Simulation summary

* amorphous InGaZnO4, O atom (bonded to 1 In, 1 Ga and 2 Zn; 2.79 Å from the defect) at an O vacancy (charge 0; the missing O was bonded to 2 In and 2 Ga; nearest metals In at 1.6 Å, Ga at 2.0 Å, Ga at 2.4 Å, In at 2.6 Å and Zn at 2.9 Å): r²SCAN (remark: not checked against measurements; a learned potential made the glass; with the core hole its sign may differ) initial-state O 1s binding-energy shift (relative to its element's mean in the defect-free film) -0.47 eV, initial-state O 1s binding-energy shift (relative to the same atom without the defect) 0.26 eV
* amorphous In-Ga-Zn oxide (In:Ga:Zn = 1:2:1), O atom (bonded to 2 Ga and 1 Zn; 2.89 Å from the defect) at interstitial H (charge +1; as a hydroxyl; nearest metals Ga at 2.4 Å, Ga at 2.4 Å, Zn at 2.4 Å, Ga at 2.7 Å and Zn at 2.8 Å): r²SCAN (remark: not checked against measurements; a learned potential made the glass; without the cell's charged background, about 0.2 eV higher per unit of positive charge; with the core hole its sign may differ) initial-state O 1s binding-energy shift (relative to its element's mean in the defect-free film) 0.14 eV, initial-state O 1s binding-energy shift (relative to the same atom without the defect) 0.07 eV
* amorphous In-Ga-Zn oxide (In:Ga:Zn = 3:1:1), O atom (bonded to 3 In; 2.71 Å from the defect) at interstitial H (charge -1; as a hydroxyl; nearest metals In at 2.5 Å, Zn at 2.7 Å, In at 2.7 Å, In at 2.8 Å and In at 3.1 Å): r²SCAN (remark: not checked against measurements; a learned potential made the glass; it may ionize in a larger cell; metals trap two of the electrons, and in HSE06 such forms are almost never as stable as charge +1; includes a lasting rearrangement of the glass; without the cell's charged background, about 0.2 eV higher per unit of positive charge; with the core hole its sign may differ) initial-state O 1s binding-energy shift (relative to its element's mean in the defect-free film) -0.32 eV, initial-state O 1s binding-energy shift (relative to the same atom without the defect) -0.05 eV
* amorphous InGaZnO_x (In/Ga/Zn molar ratio 3/1/2), O atom (bonded to 2 Ga and 1 Zn; to 1 In and 2 Ga without the defect; 4.00 Å from the defect) at interstitial H (charge +1; as a hydroxyl; nearest metals Zn at 2.3 Å, Zn at 2.4 Å, In at 2.6 Å, In at 2.6 Å and In at 2.8 Å): r²SCAN (remark: not checked against measurements; a learned potential made the glass; without the cell's charged background, about 0.2 eV higher per unit of positive charge; with the core hole its sign may differ) initial-state O 1s binding-energy shift (relative to its element's mean in the defect-free film) 0.56 eV, initial-state O 1s binding-energy shift (relative to the same atom without the defect) 0.09 eV